First-principles data

According to optB88-vdW, Pd2In3 (P-3m1) (+2.4% uniaxial strain along [0001], other dimensions held) has an electronic density of states near the Fermi level (within about 0.2 eV) of 0.335 states/eV per atom and a σ (uniaxial, tension positive) of 3.066 GPa.

According to PET-OMat-S (machine-learned potential), MnOsAl (P4/nmm) (+2% [100] uniaxial strain) has a lowest q = 0 optical phonon frequency ν_opt (minus sign if imaginary) of 114.1 cm⁻¹.

At the evGW@r²SCAN level, PbZn4Te2Se3 (Cm) shows a theoretical energy gap of 1.95 eV.

At the WC level, ScAlN2 (P-4m2) shows a theoretical energy gap of 2.07 eV.

At the PBEsol0+SOC level, Au4Zr2Se3S3 (Cm) shows a theoretical minimum direct band gap of 1.824 eV.

At the PET-OMat-S (machine-learned potential) level, γ-tellurium dioxide (P212121) ([010]–[001] shear strain: +1.5%) shows a strain energy of 0.436 meV atom⁻¹ and a τ of 0.549 GPa.

According to DFT-PBEsol, CdZn4S5 (R3m) (+5.4% shear strain between [0001] and [11-20]) has a strain energy of 4.497 meV atom⁻¹ and a τ of 1.315 GPa.

At the DFT-r2SCAN level, CaMgPt2O6 (R3) shows a volume per atom of 11.3 Å³ per atom.

At the DFT-PBEsol level, TiMo2Sb (Ama2) shows a volume per atom of 16.2 Å³ per atom.

According to DFT-HSE06, ZrIrLiAl (F-43m) (same cell size and shape as ZrIrCuAl) has a lowest q = 0 optical phonon frequency ν_opt (minus sign if imaginary) of 141.8 cm⁻¹.

At the DFT-r2SCAN level, Al3As2Sb (P3m1) (ε_biax = -1% in the (0001) plane) shows a volume per atom of 24.6 Å³ per atom.

According to PET-OMat-S (machine-learned potential), InGa4AsBi4 (R3m) has an isotropic shear modulus μ (Hill approximation) of 17.35 GPa, an aggregate Young's modulus Y (VRH) of 44.70 GPa, a C11 of 60.01 GPa, a C12 of 23.76 GPa, a C13 of 20.06 GPa and a C33 of 68.90 GPa.

At the HSE12 level, CsNa4CuO2Se (P4/mmm) shows a lowest q = 0 optical phonon frequency ν_opt (minus sign if imaginary) of 43.94 cm⁻¹.

According to DFT-r2SCAN, InGaPSb (P2221) has a volume per atom of 27.2 Å³ per atom.

At the PET-OMat-S (machine-learned potential) level, AgCuIn2Te4 (I-42m) shows a lowest q = 0 optical phonon frequency ν_opt (minus sign if imaginary) of 36.31 cm⁻¹, an average lattice thermal conductivity at 300 K of 2.985 W/m-K, a κ_L (⊥ c, 300 K) of 3.068 W/m-K, a c-axis κ_lat at 300 K of 2.819 W/m-K and an average κ_L at 300 K (isotopically pure) of 2.999 W/m-K.

According to rev-vdW-DF2, Hf6Al3C2N (C2/m) (remark: doubtful: it includes the strain energy of another functional's geometry) has an energy relative to the composition-weighted average of Hf2AlN and Hf2AlC in their R-3m forms of -15.70 meV atom⁻¹.

At the DFT-HSE06 level, SrAl (R-3m) shows a volume per atom of 37.1 Å³ per atom.

According to DFT (LDA), Ca4PBiBr2 (P2/m) has a ΔE_f of -1.57 eV per atom.

According to DFT-r2SCAN, SrBa3S4 (P4/mmm) has a ΔE_f of -2.42 eV per atom.

At the DFT-r2SCAN level, InGa2P2As (I-4m2) (ε_biax = +3.6% in the (001) plane) shows a strain energy of 20.03 meV atom⁻¹ and a mean biaxial stress (tension positive) of 3.791 GPa.

According to DFT-r2SCAN, MgBe3O4 (P63mc) has a m_e* of 0.51 m_0.

According to PET-MAD-S 1.6 (machine-learned potential), In2AlAs2Sb (I-4m2) has an isotropic shear modulus μ (Hill approximation) of 27.57 GPa, an aggregate Young's modulus Y (VRH) of 71.13 GPa, a C11 of 97.65 GPa, a C12 of 28.34 GPa, a C13 of 43.71 GPa and a C33 of 80.80 GPa.

At the PBEsol on HSE06 bands + spin-orbit coupling level, Be3ZnSe4 (P-43m) (ε_biax = +0.5% in the (110) plane) shows an isotropic average of the electron mobility at T = 300 K of 187.8 cm²/(V s), an average electron mobility in the strained plane at 300 K of 195.6 cm²/(V s), a μ_n (300 K, normal to strain plane) of 172.2 cm²/(V s), a one-third of the trace of the hole mobility tensor at 300 K of 119.5 cm²/(V s), a mean in-plane hole mobility at 300 K (plane of strain) of 97.09 cm²/(V s) and an out-of-plane hole mobility at 300 K (normal to the strain plane) of 164.3 cm²/(V s).

At the DFT-HSE06 level, CaCo3B2 (P6/mmm) shows an electronic density of states near the Fermi level (within about 0.2 eV) of 0.145 states/eV per atom.